Calculated properties

Cd₂SSe in P-4m2 by MACE-MPA-0 (machine-learned potential) (remark: without LO-TO splitting) → highest Γ-point phonon frequency 227 cm-1
Ba₂SrHf₃O₉ in P4mm, same cell size and shape as Ba₂SrTi₃O₉ by SevenNet-0 (machine-learned potential) (remark: without LO-TO splitting) → highest Γ-point phonon frequency 791 cm-1